DFT results

| formula | space group | system | theory | surface energy [J m-2] |
|---|---|---|---|---|
| Hf2Ag | I4/mcm, No. 140 | (211) surface | r2SCAN+rVV10 | 1.8 |